- Ge at the Rh(111)/TiN(111) coincidence interface with Ti-terminated TiN, Γ = 1/1.00 atoms/nm², 16:13 interface supercell, twisted by 13.9°, TiN lattice strained -0.4% and -0.4%: r²SCAN (remark: not checked against measurements; an idealized interface, with no sites tried inside the TiN; the conductor would break within itself first) ΔE<sub>seg</sub>^s, bulk Rh substitutional site → Rh fracture surface (negative if segregation is favored) -0.99 eV
- Mg at the Σ9 (114)[1-10] symmetric tilt grain boundary in fcc Rh, one solute atom per 1.23 nm²: r²SCAN (remark: not checked against measurements; the host has moments that may be an artifact; the fracture surfaces are metastable) FS segregation energy with the solute in its most stable site on either fracture surface, substitutional site in bulk Rh as zero (negative = bound) -1.01 eV